low-density non-crystalline InGaZnO$_{4}$ (mass density 4.75 g/cm³), O atom (bonded to 1 In, 1 Ga and 1 Zn; 3.34 Å from the defect) at interstitial H (charge -1; as a hydroxyl; nearest metals In at 2.7 Å, In at 2.8 Å, In at 2.8 Å, Ga at 2.8 Å and Ga at 2.9 Å); r2SCAN (remark: such values missed their lab check; a learned potential made the glass; it may ionize in a larger cell; metals trap two of the electrons, and in HSE06 such forms are almost never as stable as charge +1; includes a lasting rearrangement of the glass); electric quadrupole coupling constant C_Q of the O-17 nucleus: 3.03 MHz; EFG tensor asymmetry: 0.80